Q: What does DFT-r2SCAN give for Sc6RhSb2 in P-62m?
A: The average Bader volume per Sc atom is 13.8 Å3, the average Bader volume per Rh atom is 39.0 Å3 and the average Bader volume per Sb atom is 39.7 Å3.